Simulation summary

According to DFT-r2SCAN, Zr₂CoAu (P4/mmm) has a wavelength (dip in reflectance) of 450 nm and a reflectance (dip in reflectance) of 40 %.